First-principles data

Hf2N2S(0001) on BaMg2Sb2(0001); r²SCAN+rVV10; W_sep: 0.79 J m-2; minimum atom–atom distance between film and substrate: 2.14 Å; interface dipole potential step ΔV: 0.44 eV